Simulation summary

RPBE ΔSCF on r²SCAN+rVV10 geometries run on clean Ta(110), surface Ta atom (bonded to H and 10 Ta, and to N of the adsorbate; level with the adsorbate-free surface's top heavy atom) beside the adsorbed product of the step NH3 → NH2* + H* (NH3 dissociates at a bond to H), coverage 0.81 per nm² (remark: the product may have lower forms) finished: core-level Ta 4f7/2 binding energy (from the Fermi level, calibrated to one measured line) = 22.12 eV, core-level Ta 4f7/2 binding-energy shift (relative to the substrate's own line) = 0.55 eV